Computed values

wurtzite-phase Al0.86B0.14N(0001) layer between two molybdenum (111) contacts held at the same potential, bcc molybdenum constrained to the film's in-plane cell, ordered alloy 8 cationic layers thick with minority cations along zigzag chains, one domain, sharp interfaces
functional: r2SCAN+rVV10
remark: not checked against measurements
out-of-plane zero-field polarization of the structure in the film's middle (counted from the layered hexagonal structure): 136.3 μC/cm²
electric displacement field in the film's middle: 134.3 μC/cm²
out-of-plane strain in the film's middle (relative to the bulk at the same in-plane lattice): -0.1 %
mean out-of-plane polar cation-anion offset in the bulk: 0.56 Å

shorted PbTiO3 FeCAP (P4mm phase, (001) orientation) with SrO-terminated SrRuO3(001) on both sides, TiO2-terminated film of 17 cation planes between cubic perovskite SrRuO3 electrodes strained to fit it, abrupt single-domain, a full Nb layer substituting the film's top terminal cations, P pointing toward the bottom electrode
functional: r2SCAN+rVV10
remark: not checked against measurements; carriers spilled into the film in r2SCAN+rVV10, so barriers and fields reflect a pinned band edge, not the interface
out-of-plane zero-field polarization of the structure in the film's middle: 83.0 μC/cm²

polar Pca2_1 Hf0.5Zr0.5O2(001) slab between the O faces of two RuO2(100) electrodes shorted together, 8 cation planes thick, ordered alloy, rutile RuO2 strained to fit the film, abrupt single-domain model, polarization counted from cubic fluorite, with 1 O added for each outermost cation at its top interface, polarized away from the top interface
functional: r2SCAN+rVV10
remark: not checked against measurements
out-of-plane zero-field polarization of the structure in the film's middle (counted from cubic fluorite): 33.5 μC/cm²
out-of-plane strain in the film's middle (relative to the bulk at the same in-plane lattice): 0.5 %
mean out-of-plane polar cation-anion offset in the bulk: 0.29 Å

(001)-oriented polar orthorhombic HfO2 (space group Pca2_1) between short-circuited (110)-oriented tungsten electrodes, 8 cation planes thick, bcc W strained to fit the film, abrupt single-domain model, polarization counted from cubic fluorite, with 1 O added for each outermost cation at its top interface, polarized toward the top interface
functional: r2SCAN+rVV10
remark: not checked against measurements
out-of-plane zero-field polarization of the structure in the film's middle (counted from cubic fluorite): 54.3 μC/cm²
electric displacement field in the film's middle: 54.4 μC/cm²
out-of-plane strain in the film's middle (relative to the bulk at the same in-plane lattice): 0.0 %
mean out-of-plane polar cation-anion offset in the bulk: 0.29 Å